Task: estimate the r²SCAN result for KCoZrS3 (P21/m).
Answer: m_e*[010] 0.37 m_e, CB effective mass m_e* at 14° from the a* direction 0.95 m_e and electron effective mass in a direction tilted 14 degrees from the c axis 2.8 m_e

Q: What does r²SCAN+rVV10 give for C11H9NO4 (P-1)?
A: The electron effective mass m_e* at 18° to [1−11] is 1.4 m_e, the electron effective mass m_e* at 22° to [11−1] is 3.5 m_e and the electron effective mass m_e* at 5° to [1−1−1] is 28 m_e.

Q: What does r²SCAN+U+rVV10 give for low-temperature chromium triiodide?
A: The conduction-band effective mass parallel to the ab plane is 4.0 m_e and the electron effective mass m_e* along the c direction is 2.0 m_e.

Q: What does r²SCAN give for La2GeMoO8 (I-4)?
A: The conduction-band effective mass parallel to the ab plane is 2.6 m_e.

Task: estimate the r²SCAN result for Ag8SiS6 (Pna21).
Answer: m_e*[100] 0.24 m_e, electron effective mass m_e* along the c direction 0.25 m_e and m_e*[010] 0.27 m_e

Q: What does r²SCAN+rVV10 give for C17H16N2O (P1)?
A: The electron effective mass m_e* (4° off the b-axis) is 1.8 m_e, the m_e* at 3° from a is 2.1 m_e and the conduction-band effective mass at 3° from the normal to the (001) plane is 9.2 m_e.

Task: estimate the r²SCAN result for CaHg(CO3)2 (R-3).
Answer: conduction-band effective mass parallel to the ab plane 0.68 m_e and electron effective mass m_e* along the c direction 5.1 m_e

Task: estimate the r²SCAN+rVV10 result for ZrHgSe2 (R-3m).
Answer: conduction-band effective mass parallel to the ab plane 0.30 m_e and electron effective mass m_e* along the c direction 0.33 m_e

Q: What does r²SCAN+rVV10 give for C7H6CuIN4 (C2)?
A: The m_e*[010] is 3.3 m_e.

Q: What does r²SCAN+rVV10 give for InCuLa2Se4 (Cmcm)?
A: The m_e*[100] is 0.38 m_e and the m_e*[010] is 0.98 m_e.

Q: What does r²SCAN+rVV10 give for Cs5TcO4F2 (Amm2)?
A: The m_e*[010] is 0.59 m_e, the electron effective mass m_e* along the c direction is 0.69 m_e and the m_e*[100] is 0.88 m_e.

Task: estimate the r²SCAN+U+rVV10 result for molybdenum pentachloride (P-1).
Answer: electron effective mass m_e* at 16° to [1−10] 1.5 m_e, electron effective mass m_e* at 12° to [10−1] 4.2 m_e and electron effective mass m_e* at 26° to [111] 13 m_e

Task: estimate the r²SCAN result for Fr3LaSb2O6 (P-3m1).
Answer: conduction-band effective mass parallel to the ab plane 1.4 m_e and electron effective mass m_e* along the c direction 24 m_e

Task: estimate the r²SCAN+rVV10 result for RhPoBr (C2/m).
Answer: m_e*[010] 0.30 m_e, conduction-band effective mass at 16° from the normal to the (001) plane 0.37 m_e and m_e* at 16° from a 0.57 m_e

Q: What does r²SCAN+rVV10 give for CaBaTe2 (Pmmn)?
A: The m_e*[100] is 0.36 m_e, the m_e*[010] is 0.40 m_e and the electron effective mass m_e* along the c direction is 0.40 m_e.

Task: estimate the r²SCAN+U result for MgVO3 (Cmcm).
Answer: electron effective mass m_e* along the c direction 1.7 m_e, m_e*[100] 32 m_e and m_e*[010] 39 m_e

Task: estimate the r²SCAN result for Ru2TlRb3O8 (P-3m1).
Answer: conduction-band effective mass parallel to the ab plane 3.2 m_e

Task: estimate the r²SCAN+rVV10 result for AlInS3 (P21/m).
Answer: m_e*[010] 0.35 m_e, m_e* along [10−1] 1.2 m_e and electron effective mass m_e* at 22° to [101] 2.9 m_e

Task: estimate the r²SCAN+rVV10 result for C14H14Br4O5 (P-1).
Answer: electron effective mass m* along a direction tilted 17° from the reciprocal axis b* 6.3 m_e, electron effective mass m_e* at 11° to [11−1] 7.0 m_e and m_e* at 21° from a 13 m_e

Q: What does r²SCAN give for Sc2Se2S (C2/m)?
A: The m_e* at 27° from a is 0.39 m_e, the conduction-band effective mass at 27° from the normal to the (001) plane is 0.51 m_e and the m_e*[010] is 0.57 m_e.

Q: What does r²SCAN+rVV10 give for C4H14Cl2N2O (C2/c)?
A: The m_e*[010] is 0.61 m_e, the conduction-band effective mass at 5° from the normal to the (001) plane is 0.69 m_e and the m_e* at 5° from a is 1.1 m_e.

Task: estimate the r²SCAN+rVV10 result for Ba4Sb2O (P21/m).
Answer: conduction-band effective mass at 7° from the normal to the (001) plane 0.31 m_e, m_e*[010] 0.72 m_e and m_e* at 7° from a 1.1 m_e

Task: estimate the r²SCAN+rVV10 result for C5H12BrNO (P21/m).
Answer: m_e*[010] 0.88 m_e, electron effective mass m* parallel to the reciprocal axis a* 1.2 m_e and electron effective mass m_e* along the c direction 11 m_e

Q: What does r²SCAN+U give for Ti3O5 (P2/c)?
A: The conduction-band effective mass at 35° from the normal to the (001) plane is 3.7 m_e, the m_e* at 35° from a is 4.5 m_e and the m_e*[010] is 12 m_e.